[RPBE + transition-state theory with r²SCAN vibrations] Al₃Hf (I4/mmm), Alᵢ, D0_22 structure (remark: the same calculation in r2SCAN missed its lab check on diffusion in compounds): log10 of the defect's own diffusion coefficient in cm²/s at 300 °C (along c) = -12.3
[ωB97X-D3(BJ)] gaseous Rh(OAc)⁺, doublet, cation of: (acetato)rhodium: Rh-O distance (center to ligand) = 1.965 Å, O-Rh-O angle = 66 degrees
[ωB97M-V/C-PCM//B3LYP-D4] aqueous cleavage of the Si-O bond of SiF-O at a corner of the cage Si4O6, whose other corners bear H (a cluster model of SiO2) by HF2⁻, 3 added explicit waters, c(etchant) = 1 mol/L, along the associative path (remark: this method missed its lab check; the change with temperature is unreliable): log10 of the Eyring rate per bond in s⁻¹ (80 °C, 1 mol/L of etchant) = 5.6
[harmonic transition-state theory on rev-vdW-DF2] surface reaction AlH₂Br* → AlH₂* + Br* on the Al-terminated γ-TiAl(110) surface (remark: this method missed its lab check on barriers; a bond is so stretched that an adsorbate may be little more than its pieces): log10 of the forward rate constant in s⁻¹ (200 °C) = 7.8, log10 of the forward rate constant in s⁻¹ (300 °C) = 8.7, log10 of the forward rate constant in s⁻¹ (400 °C) = 9.3
[HSE06 on r²SCAN+rVV10 geometries] tetragonal (P42/nmc) HfO2 with Al on 6.25% of the cation sites and compensating vacancies on 1.56% of the O sites, clamped to the polar phase's (111) plane at +3% biaxial strain, in its own lowest orientation, one quasi-random Hf30Al2O63 cell (remark: not checked against measurements; the tetragonal cell is distorted, and is tetragonal only on average): computed band gap (counting any defect levels) = 5.97 eV
[r²SCAN ΔSCF on r²SCAN+rVV10 geometries] NH₂/NH-terminated β-Si₃N₄(0001) with 6.0 NH₂ nm⁻² and 6.0 NH nm⁻², Ga atom (in C2H6Ga; bonded to 2 C, and to N of the surface) of the adsorbed product of the step N-H* + GaMe3 → N-GaMe2* + CH4, adsorbed at an areal density of 0.67/nm² (remark: not checked against measurements; the product may have lower forms): core-level Ga 2p3/2 binding-energy shift (relative to Ga bonded to 3 C in gaseous GaMe3) = -1.54 eV, initial-state part of the Ga 2p3/2 shift (relative to Ga bonded to 3 C in gaseous GaMe3) = -0.38 eV, final-state (screening) part of the Ga 2p3/2 shift (relative to Ga bonded to 3 C in gaseous GaMe3) = -1.16 eV
[harmonic transition-state theory on rev-vdW-DF2] reaction Ru(CH2CHCHCH2)(PhEt)* → Ru(CH2CHCHCH)(PhEt)* + H* on Ru(0001) precovered with 0.6 PhEt per nm², 1.59 nm² cell, PhEt: ethylbenzene (remark: this method missed its lab check on clean surfaces' barriers; may be too fast, as any rise to the separated fragments isn't counted): log10 of the forward rate constant in s⁻¹ (200 °C) = 11.4, log10 of the forward rate constant in s⁻¹ (300 °C) = 11.8, log10 of the forward rate constant in s⁻¹ (400 °C) = 12.0, log10 of the reaction probability per collision from the gas (300 °C, if the layer doesn't block it) = 0.0
[CCSD(T)//ωB97X-D3(BJ)] gas-phase SiH₃⁺ formation via e⁻ + P(SiH₃)₂ → P(SiH₃) + SiH₃⁺ + 2e⁻ (remark: not checked against measurements): thermochemical threshold energy at 0 K = 10.94 eV
[hybrid DFT (HSE06)] unsaturated bond on a C atom bonded to three Si atoms, close to the interface of SiO₂ on the polar faces of 4H-SiC, model 3, 1.0 Å into the 4H-SiC from its (0001̄) carbon-face interface with SiO₂ (interface 2) (remark: one site in one model; one charge is only metastable; this method failed its lab check): vertical level above valence band of 4H-SiC (charge +1 to 0) = 0.33 eV, relaxation energy after the vertical transition (charge +1 to 0) = 0.46 eV, mass-weighted displacement ΔQ between the charge states (+1/0) = 1.3 amu^½ Å
[r²SCAN with HSE06 band edges] B20 RuSi, H_Si, at the chemical-potential limit giving the lowest formation energy, Δμ(H) = -0.71 eV, Δμ(Si) = -1.32 eV (elemental references) (remark: an unsure finite-size correction; not checked against measurements): formation energy with Fermi level at valence band top (charge -2) = 2.77 eV, formation energy with Fermi level at valence band top (charge -3) = 3.29 eV, formation energy with Fermi level in mid gap = 2.03 eV
[DFT (r2SCAN)] underdense amorphous InGaZnO₄ of density 5.53 g/cm³, O atom (bonded to 2 In and 2 Zn; 2.82 Å from the defect) at an O vacancy holding one H (charge +1; as H on metal; the missing O was bonded to 1 In, 1 Ga and 2 Zn; nearest metals Ga at 1.9 Å, Zn at 2.0 Å, In at 2.3 Å, Zn at 2.6 Å and Ga at 3.5 Å) (remark: not checked against measurements; a learned potential made the glass; without the cell's charged background, about 0.2 eV higher per unit of positive charge; with the core hole its sign may differ): initial-state O 1s binding-energy shift (relative to its element's mean in the defect-free film) = 0.75 eV, initial-state O 1s binding-energy shift (relative to the same atom without the defect) = 0.38 eV
[ωB97M-V/SMD//B3LYP-D4 with 12 explicit outer waters] ionization equilibrium C₄H₇NO₄ ⇌ H⁺ + C₄H₆NO₄⁻ (aqueous), ligand, in any protonation state: iminodiacetate (remark: the method's mean absolute error on like measurements is 1.1 log units): pKa at 25 °C = 4.3, standard Gibbs energy of reaction at 25 °C = 24.5 kJ/mol
[B2GP-PLYP-D3(BJ)//ωB97X-D3(BJ)] gas-phase dissociative electron attachment e⁻ + ZnCpMe → ZnCp + CH3⁻ (remark: not checked against measurements): thermochemical threshold energy at 0 K = 3.02 eV
[B2GP-PLYP-D3(BJ)//ωB97X-D3(BJ)] the gas-phase dissociative ionization e⁻ + acac → CH3C(O)CHCO⁺ + CH3 + 2 e⁻, parent molecule: the neutral radical of the acetylacetonato ligand (remark: not checked against measurements): thermochemical threshold energy at 0 K = 10.59 eV
[LAK on r²SCAN geometries] amorphous mixed oxide of indium, gallium and zinc in the atomic proportions 4:2:3, In atom (bonded to 5 O; 2.64 Å from the defect) at interstitial H (charge -1; as H on metal; nearest metals In at 1.8 Å, In at 2.0 Å, Ga at 2.1 Å, In at 2.6 Å and In at 3.5 Å) (remark: such values missed their lab check, which had only other elements; a learned potential made the glass; usually not the lowest form at this charge): quadrupole coupling C_Q of ¹¹⁵In = 132 MHz
[RPBE on r²SCAN+rVV10 geometries] one K atom on free-standing monolayer h-BN with a six-atom hole (one ring) (remark: the same calculation in r2SCAN+rVV10 missed its lab check): binding energy (at its deepest site, against the free atom, positive if bound) = 2.65 eV, energy relative to an adatom on the pristine sheet (at its deepest site) = -2.73 eV